DFT results

crystal & space group & method & bulk modulus [GPa] & experiment \\
\hline
Mn7SiO16 & Immm & r2SCAN+U & 256 & - \\
Ni3Pd3Si2B & P-62m & r2SCAN meta-GGA & 221 & - \\
ScWO3 & R-3 & r2SCAN+U & 198 & - \\
WBeB & P63/mmc & r2SCAN meta-GGA & 287 & - \\
Hf3Ti4Fe16Sb & P-43m & r2SCAN meta-GGA & 151 & - \\
FeO & C2/c & r2SCAN+U & 165 & FeO (cubic wustite, Fm-3m): bulk modulus = 149 GPa (298 K, isothermal, nonstoichiometric Fe_xO with x = 0.90-0.98, fitted with pressure derivative 3.5, hydrostatic X-ray compression) \\
SmCoSi & P4/nmm & r2SCAN meta-GGA & 80 & - \\
Hf2Fe17 & P63/mmc & r2SCAN meta-GGA & 158 & - \\
Gd2Ni2O5 & P4/mmm & r2SCAN+U & 149 & - \\
AgPb2O4 & R-3m & r2SCAN meta-GGA & 87 & - \\
Cs2SrFeI5F & Cm & r2SCAN+U & 19 & - \\
Cu3Ni4O7 & P1 & r2SCAN+U & 183 & - \\
CaMn3Au2 & P6/mmm & r2SCAN meta-GGA & 76 & - \\
R-Nb2O5 & - & r2SCAN meta-GGA & 159 & - \\
RbCaSb & P4/nmm & r2SCAN+rVV10 & 21 & - \\
Cr6Ga2GeCN2 & Cmcm & r2SCAN meta-GGA & 143 & - \\
Ta4MnC5 & R-3m & r2SCAN meta-GGA & 289 & - \\
Cu2MnGeO4 & C222 & r2SCAN+U & 75 & - \\
Ag2Cu3O6 & P-1 & r2SCAN meta-GGA & 68 & - \\
Sr4FeCu2ZnGe4 & P3m1 & r2SCAN meta-GGA & 55 & - \\
inverse spinel NiAl2O4 & P4122 & r2SCAN meta-GGA & 229 & - \\
Y2GeAs3 & P-3m1 & r2SCAN meta-GGA & 72 & - \\
Mn11Pb2As6 & P-3m1 & r2SCAN meta-GGA & 61 & - \\
Mn3TiTc2O9 & Cc & r2SCAN+U & 201 & - \\